Simulation summary

1. Ru segregated to the Σ11 (113)[1-10] symmetric tilt GB in face-centred cubic Ir, substituting for Ir, 1.17 solute atoms per nm²: r2SCAN (remark: the solute's site lies off the boundary plane) minimum Ru-Ir distance 2.66 Å, Bader-analysis charge state of the ruthenium solute (negative = electrons gained) 0.38 e, GB expansion along the plane normal, referenced to the clean GB -0.01 Å